First-principles data

- bismuth copper oxytelluride (P4/nmm), elements: Bi and Te: HSE06 hybrid DFT energy of the cheapest swap of Bi and Te 2.86 eV